Simulation summary

| Crystal | Method | Relative energy (starting structure = 0) [eV] |
|---|---|---|
| GaN: GaN with 1 F, 1 N and 1 Si added, and 1 Ga removed, structure 891653 | r2SCAN meta-GGA | -0.54 |
| Si supercell with 1 additional As, 3 additional Si and a net charge of +2 (structure no. 858849) | PBEsol | -0.85 |
| HfO2: monoclinic HfO2 with 1 N and 1 O added, in charge state −1, structure 4303bb | PBEsol | -0.45 |
| AlN: AlN with 1 C, 2 Sc and 1 H added, and 2 Al and 1 N removed, in charge state +1, structure ddd6d4 | PBEsol | -0.02 |